We ran transition-state theory on r²SCAN+rVV10 on tricarbonyl(trimethylenemethane)ruthenium adsorbed on a full inhibitor layer of (dimethylamino)trimethylsilane (bound by SiMe3(NMe2) → SiC3H9* + C2H6N*; 1.3 per nm²), less one molecule per cell, on bare TiSi2 (C54) (001) (supercell area of 1.57 nm²) (remark: not checked against measurements; the adsorbed molecule has taken so much charge that it has all but reacted; the slab has a lower form; with estimated vibrations) and found that its Arrhenius activation energy of molecular desorption (250 °C) is 3.14 eV, its log10 of the prefactor of molecular desorption in s⁻¹ (250 °C) is 19.2, its log10 of the rate constant of molecular desorption in s⁻¹ (150 °C) is -18.2, its log10 of the rate constant of molecular desorption in s⁻¹ (250 °C) is -11.0 and its log10 of the rate constant of molecular desorption in s⁻¹ (350 °C) is -6.2.

When isopropanol adsorbed on clean Cu(111) (supercell area of 0.88 nm²) is calculated with r²SCAN+rVV10, the shortest distance from the molecule's O to the surface's Cu is 2.18 Å and the net Bader charge of the adsorbed molecule is 0.00 e.

When the recoil ejection of F from the surface of Si0.5Ge0.5(100)-(2×1), with one H on each dimer atom, then modified (H replaced by F: 3.3 per nm²) (kick along the outward normal to the F atom, which has 1 F-Si bond to the surface and is outermost, 1.22 nm² cell at 0 K) is calculated with r²SCAN+rVV10 on r²SCAN geometries (remark: not checked against measurements), the frozen-atom removal energy (to take neutral F far away with every atom frozen) is 5.87 eV.

When CH4* → CH3* + H* on Ru(10-15) is calculated with harmonic transition-state theory on optB88-vdW//rev-vdW-DF2 (remark: the same calculation in rev-vdW-DF2 missed its lab check on barriers), the log10 of the forward rate constant in s⁻¹ (200 °C) is 7.2, the log10 of the forward rate constant in s⁻¹ (300 °C) is 8.0, the log10 of the forward rate constant in s⁻¹ (400 °C) is 8.6, the log10 of the backward rate constant in s⁻¹ (300 °C, per site at unit coverages) is 4.3 and the log10 of the reaction probability per collision from the gas (300 °C) is -3.2.

When Pb incorporated on the C sublattice (Pb_C) in 3C-carborundum is calculated with HSE06, the distance from the Pb atom to its nearest neighbour, Si (charge +3) is 2.42 Å, the displacement of the Pb atom from the lattice site (charge +3) is 0.00 Å, the distance from the Pb atom to its nearest neighbour, Si (charge +2) is 2.34 Å, the displacement of the Pb atom from the lattice site (charge +2) is 0.06 Å, the distance from the Pb atom to its nearest neighbour, Si (charge +1) is 2.32 Å and the displacement of the Pb atom from the lattice site (charge +1) is 0.07 Å.

We ran LC-ωPBE-D3(BJ)/SMD//B3LYP-D4 with no outer waters and a literature proton hydration energy on the protolytic equilibrium [MoOF4(H2O)] ⇌ [MoOF4(OH)]⁻ + H⁺ in aqueous medium (remark: the same calculation in ωB97M-V/SMD missed its lab check; the method's mean absolute error on like measurements is 4.1 log units) and found that its pKa at 25 °C is -1.1.

When the reaction SiMe2(NMe2)2 → SiMe2(NMe2)* + NMe2* (SiMe2(NMe2)2 = bis(dimethylamino)dimethylsilane) on OH-terminated amorphous Ta2O5 (4.7 OH nm⁻²) (supercell area of 1.27 nm²) is calculated with HSE06-D3(BJ)//r²SCAN+rVV10 (remark: not checked against measurements; one patch of a glass that a learned potential made; the slab has a lower form), the reaction energy (from the separated reactants to the adsorbed products) is -1.62 eV.

When B substituting for Si at the interstitial-type Frank partial in elemental silicon (Fd-3m, #227) (Burgers vector 1/3⟨111⟩, line along ⟨110⟩, fault plane (111), core structure: 5/7 ring, with every atom fourfold, one defect per 15.4 Å of line) is calculated with HSE06 on r²SCAN geometries (remark: the same calculation in r2SCAN missed its lab check; may be wrong, to judge by measurements), the binding energy to the dislocation (positive if they attract, charge -1) is 0.71 eV.

When P-4m2 Si3Ge doped with 1.5×10²¹ cm⁻³ Sn (4.17% of the Si sites) (ordered alloy, periodic array of neutral dopants, site beside 2 Si and 2 Ge, at the undoped r2SCAN lattice, site symmetry mm2, no spin-orbit coupling) is calculated with HSE06 on r²SCAN geometries (remark: not checked against measurements; another form is close in energy, and other methods may prefer it), the band velocity relative to the undoped band's (corrected for the array's band folding, conduction band, at the level that one electron per dopant would reach) is 1, the spectral weight kept by the unfolded band (conduction band, at the level that one electron per dopant would reach) is 97 %, the share of the band on Sn (conduction band, at the level that one electron per dopant would reach) is 4.1 % and the share of the band on the replaced atom before doping (conduction band, at the level that one electron per dopant would reach) is 3.0 %.

We ran HSE06 ΔSCF on an O atom (bonded to 3 Hf at 2.08 to 2.16 Å; 4.3 Å into the amorphous HfO2 from the SiO2/HfO2 interface nearest the channel's upper face) in a stack of (001) silicon with HfO2 over an interlayer of SiO2 (remark: atoms' shifts narrowly missed their lab check; one small model of the interface; includes this model's interface dipole) and found that its core-level O 1s binding-energy shift (relative to the mean line inside the amorphous SiO2 on the channel's upper face) is -1.62 eV.

We ran HSE06-D3(BJ)//r²SCAN+rVV10 on the etch step PF3(g) → F (on 2 Mg) + PF2 (on 2 Mg and 1 O) (PF3 breaking its P-F bond) on bare (100)-oriented MgO substrate (in-plane cell area of 1.41 nm²) (remark: not checked against measurements; the path starts from an adduct; the saddle covers only a later part of the step; the saddle may be that of another motion) and found that its activation barrier (from the start of the path) is 1.09 eV and its transition-state energy (relative to the separated reactants) is -0.35 eV.

We ran rev-vdW-DF2 on BH2 adsorbed on Co(0001) and found that its net Bader charge on the adsorbate is -0.22 e, its work function change on adsorption (one adsorbate per 0.85 nm²) is -0.03 eV and its highest harmonic wavenumber of the adsorbate is 2523 cm-1.

When a neutral Ca atom on Ga's site in clean GaN(0001) surface with gallium adatoms in a (2×2) arrangement (surface supercell of 1.05 nm²) is calculated with rev-vdW-DF2//r²SCAN+rVV10 (remark: r2SCAN+rVV10 missed its lab check; includes a rearrangement of the surface; the dopant has lost some of that site's bonds; the polar slab has an unscreened field), the segregation energy from the fifth atomic layer to an adatom's place (negative if favourable) is -0.27 eV.

When the etch step HBr(g) → Br (on 3 W) + H (on 3 W) (HBr breaking its H-Br bond) on bare W(110) (1.13 nm² cell) is calculated with r²SCAN+rVV10, the zero-point correction to the adsorption energy before reaction is 0.03 eV and the zero-point correction to the reaction energy (from the separated reactants to the product) is 0.04 eV.

When the aqueous conversion of [RuO2F(OH)(H2O)] (trigonal bipyramidal, triplet) to [RuO2F(OH)(H2O)] (trigonal bipyramidal, singlet) is calculated with PBE0-D3(BJ)/SMD//B3LYP-D4 with no outer waters (remark: not checked against measurements), the standard Gibbs energy change at 25 °C is 11.0 kJ/mol.

We ran r²SCAN+rVV10 on (Ga, Gd)-codoped w-AlN with Ga on 8.33% and Gd on 8.33% of cation sites (cell and ions relaxed to zero stress, single Al40Ga4Gd4N48 SQS cell) and found that its longitudinal sound speed along c at open circuit is 9.32 km/s.